Simulation summary

PET-OMAD-S (machine-learned potential) gives Ba2HfP4Rh2Ti (C222, #21) (remark: without LO-TO splitting) a highest zone-center phonon frequency of 381 cm⁻¹. PET-OMat-S (machine-learned potential) predicts that Hg2Mn3S2Te3 (R3m, #160) (remark: not the ground state) has a formation energy of -0.16 eV per atom. r2SCAN meta-GGA predicts that O8PbRb2Se2 (R-3m, #166) has a density of 5.196 g/cm³, a mean distance to the nearest neighbour of 1.892 Å, a lattice constant a of 5.783 Å, a lattice constant c of 21.99 Å and a mean distance from the Rb site to its 10 nearest neighbours of 3.005 Å. r2SCAN meta-GGA predicts that AlCaIr2Ta (I-4m2, #119) has a formation energy of -0.74 eV per atom.